{"formula": "Rb2Si2Se5", "sg": "C2/c", "case": "-1.2% biaxial strain in the (001) plane", "xc": "HSE06", "calculated minimum vertical band gap [eV]": 3.517}
{"formula": "Fe2Pt2PdMn2Ni", "sg": "C2/m", "xc": "LDA", "remark": "doubtful: it includes the strain energy of another functional's geometry", "E_f [eV per atom]": 0.11}
{"formula": "MnIrPt6", "sg": "I4/mmm", "case": "+2.4% (001) biaxial strain, out-of-plane dimension fixed", "xc": "r2SCAN", "calculated VBM–CBM gap [eV]": 0.00}
{"formula": "In5SiS4", "sg": "I4/m", "case": "on the lattice of Sc5SiS4", "xc": "HISS", "DOS near EF (about ±0.2 eV) [states/eV per atom]": 0.180}
{"formula": "BaNiPb2", "sg": "Cmcm", "case": "uniaxial strain ε = -1% along [100]", "xc": "r2SCAN", "DOS near EF (about ±0.2 eV) [states/eV per atom]": 0.649, "E_strained − E_unstrained [meV atom⁻¹]": 0.508, "tension-positive uniaxial stress [GPa]": -0.554}
{"formula": "gamma-caesium lead iodide", "sg": "Pnma", "xc": "HSE06", "longest Cs–neighbour distance in the first coordination sphere [Å]": 4.432}
{"formula": "LaBi2O4Cl", "sg": "P4/mmm", "case": "+1% (001) biaxial strain, out-of-plane dimension fixed", "xc": "HSE06", "threshold energy for strong absorption (10 per micrometer) [eV]": 4.067, "589 nm reflectivity [%]": 15.53, "refractive index at 589 nm": 2.301, "extinction coefficient k at 589 nm": 0.000, "refractive index at 193 nm": 2.753, "extinction coefficient k at 193 nm": 1.287}
{"formula": "Ca4Bi2O", "sg": "I4/mmm", "case": "+2.4% shear strain between [001] and [100]", "xc": "DD-r2SCANH", "calculated minimum vertical band gap [eV]": 1.942}